Computed values

With HSE06 on r²SCAN geometries, we obtain for a Zn atom (bonded to 3 O; 2.55 Å from the defect) at interstitial H (charge -1; as a hydroxyl; nearest metals Zn at 2.5 Å, Zn at 2.6 Å, Ga at 2.6 Å, Zn at 2.7 Å and Zn at 3.0 Å) in amorphous 5:1:6 indium-gallium-zinc oxide (remark: such values missed their lab check; a learned potential made the glass; it may ionize in a larger cell; metals trap two of the electrons, and in HSE06 such forms are almost never as stable as charge +1; includes a lasting rearrangement of the glass) a ⁶⁷Zn NMR quadrupolar coupling parameter C_Q of -13.9 MHz. Calculations on the Zr_Hf–Ti_Hf center in HfO₂ [Pca2₁, orthorhombic] (charge +1, spin 1/2, about C1 symmetry, nucleus: Ti with 7 O at 1.88 to 2.27 Å, part of the defect, 2.15 Å from the atom with the most spin) with HSE06 (remark: transition-metal guests' couplings missed their lab check; a lower, rearranged state exists; much of the isotropic part may be the PAW potential's error; the electron may be partly the host's own; the orbital term is left out, and may be large) yield an A_iso(⁴⁷Ti) of 3.32 MHz. Calculations on one impact of a neutral 25 eV Ar atom on α-cristobalite SiO₂(101) with 4.9 single silanols per nm², after adding 2.5 HCl per nm² (incident along the normal, aimed at a point 0.1 Å from the highest Si atom, on a line that passes 1.16 Å from H 0.5 Å above the top and 0.81 Å from O 0.1 Å below the top, slab at 0 K, at the moment of the greatest force on the projectile) with r2SCAN (remark: not checked against measurements; one trajectory, not a mean) yield a potential energy relative to the slab at rest and the projectile at infinity of 7.08 eV. Calculations on an ordered monolayer of the carboxylic acid C19H38O2 (R-COOH → RCOO* + H*, R = octadecyl, H* on a surface anion) on pristine (1-102) face of the α polymorph of Al₂O₃ (2-molecule cell, 2.74 molecules/nm²) with r²SCAN+rVV10 on rev-vdW-DF2 geometries (remark: this kind of calculation missed its lab check; such changes were mostly too negative) yield a work function shift relative to the uncoated surface, from the vacuum potential step in the absence of band bending of -1.06 eV. Calculations on CH₃O adsorbed on ethylbenzene-precovered Ru(10-15) (1.8 PhEt/nm²) (1.69 nm² cell, PhEt: ethylbenzene) with RPBE//rev-vdW-DF2 (remark: the same calculation in rev-vdW-DF2 missed its lab check on clean surfaces) yield an energy of formation from CH₄(g), H₂O(g) and H₂(g) of 0.96 eV. Calculations on vacancy-mediated Zr diffusion in V₂N [P-31m, trigonal] (occupying the V lattice site, associated with a missing V atom) with optB86b-vdW on r²SCAN geometries (remark: the same calculation in r2SCAN missed its lab check) yield an activation energy of diffusion at a fixed vacancy concentration of 2.28 eV. With HSE06 on r²SCAN geometries, we obtain for an O atom (bonded to 4 In; 3.76 Å from the defect) at an O vacancy (charge +2; the missing O was bonded to 3 In and 1 Zn; nearest metals In at 2.0 Å, Zn at 2.4 Å, In at 2.5 Å, In at 2.6 Å and Zn at 3.2 Å) in amorphous In-Zn-O with In:Zn = 2:1 (remark: such values missed their lab check; a learned potential made the glass) a ¹⁷O NMR quadrupolar coupling parameter C_Q of 2.61 MHz. Calculations on HF attack on a Si(OH)₂F-OSiH₃ cluster representing SiO₂ with Si–O bond rupture in aqueous medium (4 additional explicit H₂O, etchant at 1 mol L⁻¹, alternative pathway (associative) rather than the lowest found) with LC-ωPBE-D3(BJ)/SMD//B3LYP-D4 (remark: this method missed its lab check) yield a Gibbs free energy barrier at 25 °C (largest rise from the reactants or any preceding minimum) of 51.9 kJ/mol.